Computed values

Calculations on MgCu2 (I4/mmm, #139) with PBE+D3(BJ) yield a DOS within ~0.2 eV of E_F of 0.301 states/eV per atom and an average electron speed at the Fermi level of 10.73 10⁵ m/s.